Computed values

SiGe (Pmma) by WC (remark: doubtful: it includes the strain energy of another functional's geometry) -> relative energy vs. P4322 ordering -0.043 meV/atom